First-principles data

At the DFT (LDA) level, In at the Sn position (InSn) in SnH2F2 [No. 4] (substitution level 1/6) (remark: doubtful: it includes the strain energy of another functional's geometry) shows a substitution energy of 1.0 eV.

At the DFT-r2SCAN level, the (1 0 0) surface of BaMgIn3 [No. 119] (4.8 Å thin film) shows an average nearest-neighbour interatomic distance of 3.035 Å, a slab thickness between the outermost nuclei of 3.254 Å and a separation of the closest pair of atoms of 2.889 Å.

According to PBEsol+DMFT, a neutral Co vacancy (VCo) in C15 ZrCo2 [No. 227] (24-atom host supercell) has a largest persistent d-electron local moment in the paramagnet of 0.281 μ_B and a maximum instantaneous local moment of a d shell of 1.494 μ_B.

According to optPBE-vdW, a neutral Co vacancy (VCo) in InCoTiS3 [No. 11] (36-atom host supercell) has an electronic DOS in a window of about ±0.4 eV centered on the Fermi energy of 0.433 states/eV per atom, a spin polarisation near the Fermi level of -15.61 %, a net spin magnetisation per cell of 7.209 μ_B and a maximum local spin moment of 1.404 μ_B.